We ran r2SCAN+SOC on SrLaCo (001) (Cmcm) (d$_{slab}$ = 5.9 Å) and found that its electronic DOS in a window of about ±0.2 eV centered on the Fermi energy is 1.212 states/eV per atom.